crystal & method & result \\
\hline
tetragonal HfO₂ (001)/orthorhombic ScAlN₂ (010) [wurtzite (10-10)] interface & r2SCAN+rVV10 with HSE06 band edges & valence-band edge of HfO₂ above that of ScAlN₂ -2.46 eV; conduction-band edge of HfO₂ above that of ScAlN₂ -0.363 eV \\
cubic LiF (100)/orthorhombic Cs₂S₃ (010) interface & r2SCAN+rVV10 with HSE06 band edges & valence-band edge of LiF above that of Cs₂S₃ -4.91 eV; conduction-band edge of LiF above that of Cs₂S₃ 4.52 eV \\